Computed values

1. Sc₅Sb₄Se (001) [Immm, no. 71], d_slab = 10.1 Å: DFT-PBEsol surface energy γ 1.2 J/m^2
2. LiZrMn₂Se₆ [P3̄m1, no. 164], neutral zirconium-on-selenium antisite (next to 3 Li and 3 Mn), 30-atom host supercell, chemical potentials taken from the elemental phases: rVV10 E_form 2.6 eV
3. ZrPd₇As₂ [Fmmm, no. 69], substitutional platinum on the palladium site (12-fold site), on 1 of 21 sublattice sites: PBEsol+DMFT largest persistent d-electron local moment in the paramagnet 0.036 μB, max. instantaneous d moment 0.761 μB
4. Ba₂CoN₂ (010) [C2/m, no. 12], d_slab = 8.4 Å: vdW-DF-cx magnetic moment per atom 0.2 μ_B/atom
5. Ti₃Fe₄Ga (110) [P4/mmm, no. 123], d_slab = 8.2 Å: MACE-MPA-0 (machine-learned potential) surface energy γ 2.1 J/m^2
6. VAu (010) [P2₁/m, no. 11], d_slab = 4.1 Å: DFT-r2SCAN surface energy γ 1.6 J/m^2
7. SC16 gallium monoarsenide, substitutional nitrogen on the arsenic site, on 1 of 16 sublattice sites: DFT (LDA) (remark: doubtful: it includes the strain energy of another functional's geometry) ΔE_sub 0.2 eV
8. Y₅Te (110) [P4/mmm, no. 123], d_slab = 5.4 Å: r²SCAN+D3(BJ) work function 3.1 eV
9. FeGeO3 clinopyroxene [C2/c], (001) surface, 5.0 Å film: DFT-HSE06 electron affinity (EA) 3.6 eV
10. Zr₂Mo₂C₃ (112̄0) [R3m, no. 160], d_slab = 6.3 Å: PET-OMAD-S (machine-learned potential) surface energy γ 2.7 J/m^2
11. Rb₂VSe₅ (001) [C2, no. 5], d_slab = 9.8 Å: DFT-r2SCAN (remark: not the ground state) electron affinity (EA) 4.0 eV
12. CuAsO₄ [I4̄, no. 82], substitutional gold on the copper site, on 1 of 4 sublattice sites: DFT-r2SCAN a-axis lattice constant 5.738 angstrom, c-axis length 4.723 angstrom, average distance from the impurity site to the 4 nearest atoms 1.984 angstrom, per-atom volume change ΔV/V0 1.676 %
13. BaAlSiF [P4/nmm, no. 129], neutral missing barium atom, 32 atoms per supercell: DFT-r2SCAN computed gap between the highest occupied and lowest unoccupied levels 0.000 eV
14. LaScAu₄In₂ [R3̄m, no. 166], substitutional cadmium on the gold site (14-fold site), on 1 of 16 sublattice sites: r²SCAN+SOC near-Fermi-level density of states (DOS, window half-width ≈ 0.4 eV) 0.414 states/eV per atom
15. Fe2CoNiGe8 [Immm]: optB88-vdW magnetic moment per atom 0.1 μ_B/atom
16. Sc₄GeTe₃ [Cmmm, no. 65], substitutional iodine on the tellurium site (site 2 of 2), on 1 of 12 sublattice sites: DFT (LDA) near-Fermi-level density of states (DOS, window half-width ≈ 0.4 eV) 0.544 states/eV per atom